- CoGa2Ti2 (space group #141): r2SCAN unscreened free-carrier plasma energy ħω_p 2.37 eV, minimum Drude plasma frequency over polarization directions 1.72 eV, lowest plasmon energy ħω_pl 15.60 eV, solar absorptance α_s (opaque) 46 %, luminous transmittance of a 10 nm thick film 19 %, hyperbolic window width 0.00 eV